DFT results

formula & symmetry & system & method & remark & result \\
\hline
NaLi$_5$Mg$_2$V$_8$B$_{18}$F$_2$ & P3m1, No. 156 & - & DFT-r2SCAN & - & density 3.44 g/cm³; energy above competing phases 23 meV/atom; cohesive energy 5.41 eV/atom; states at Fermi level 0.32 per eV per atom \\
Ba$_2$Cu$_2$O$_3$ & C2/m, No. 12 & - & DFT-r2SCAN & - & formation energy -1.83 eV per atom \\
MgHfO$_3$ (magnesium hafnate) & R3c, No. 161 & - & derived from a search for surface states (r2SCAN) & may differ on a face or cut of like energy & share of the crystal's semilocal gap that the face keeps 72 % \\
KSr$_2$GdSn$_{12}$O$_{16}$ & P3, No. 143 & - & DFT-HSE06 & - & calculated band gap 2.35 eV \\
Li$_2$Ca(CO$_3$)$_2$·2H$_2$O & P2$_1$/c, No. 14 & - & r2SCAN+rVV10 & - & calculated band gap 5.77 eV \\
KBa$_7$Sc$_4$Nb$_4$O$_{24}$ & P$\bar{4}$3m, No. 215 & - & DFT-r2SCAN & - & calculated band gap 0.00 eV \\
ZnSbAsO$_6$ & P4$_2$nm, No. 102 & - & r2SCAN+rVV10 & - & calculated band gap 1.38 eV \\
Tl$_4$RhRu$_3$O$_{14}$ & Pmna, No. 53 & neutral O vacancy (V$_{O}$) & DFT-r2SCAN & - & change of the net moment by a vacancy 0.01 μB \\
BeZnAl$_2$As$_2$Te$_2$ (0 0 1) & P$\bar{4}$2$_1$m, No. 113 & - & DFT-r2SCAN & - & ionization energy 5.64 eV \\
Na$_2$MgGeTe$_4$ & I$\bar{4}$2m, No. 121 & - & r2SCAN+rVV10 & - & density 3.83 g/cm³; energy above competing phases 126 meV/atom; cohesive energy 2.90 eV/atom \\
TaCrMnSi6 & I4mm & - & DFT-r2SCAN & - & magnetic moment 0.00 μB per atom \\
LiBa$_2$Mg$_2$Al$_5$N$_8$ & P4$_2$/m, No. 84 & - & DFT-HSE06 & - & formation energy -1.11 eV per atom \\